Q: What does DFT-r2SCAN give for CaZnSnN2 (P21/c)?
A: The ΔEf is -0.57 eV atom⁻¹.